Q: What does r2SCAN on r2SCAN+rVV10 geometries give for reacted SiBr4 (split into Br3Si (on O and Zr) and Br (on Zr)) on bare (1̄11) surface of monoclinic ZrO₂ (θ = 0.75 nm⁻²) (remark: other products may be lower)?
A: The ΔVL on adsorption with respect to the adsorbate-free substrate is 0.10 eV.